Calculated properties

## OH-terminated amorphous SiO₂ (4.1 OH nm⁻²), reaction O-H* + Mo(NtBu)2(NMe2)2 → O-Mo(NtBu)(NHtBu)(NMe2)2* (Mo(NtBu)2(NMe2)2 = bis(tert-butylimido)bis(dimethylamido)molybdenum), 1.45 nm² periodic slab, gas held at 10 Pa
transition-state theory on r2SCAN+rVV10 results
remark: this method missed its lab check on sticking probabilities; a lower path may exist; one patch of a glass that a learned potential made; the adsorbed and transition states count from slightly different forms of the surface; the product can fall back, so it assumes a further step that takes 1 s; the reference surface relaxed to a lower form; the slab has a lower form; with estimated vibrations
log10(r_net / s⁻¹) per site at 150 °C, competing reactions neglected: -1.0
log10(r_net / s⁻¹) per site at 250 °C, competing reactions neglected: -4.9
log10(r_net / s⁻¹) per site at 350 °C, competing reactions neglected: -7.5
log10(r_net / s⁻¹) per site at 450 °C, competing reactions neglected: -9.3